First-principles data

a-InGaZnO4 cooled at a rate of 3 × 10¹² K/s, O atom (bonded to 1 In and 2 Ga; 3.56 Å from the defect) at an O vacancy holding one H (charge -1; as H on metal; the missing O was bonded to 1 In, 1 Ga and 2 Zn; nearest metals Zn at 1.6 Å, Zn at 1.9 Å, Ga at 2.2 Å, In at 2.6 Å and Ga at 3.0 Å) by HSE06 on r2SCAN geometries (remark: such values missed their lab check; a learned potential made the glass; metals trap two of the electrons, and in HSE06 such forms are almost never as stable as charge +1; the sign means little, as η is near 1) -> nuclear quadrupole coupling constant C_Q of ¹⁷O 2.43 MHz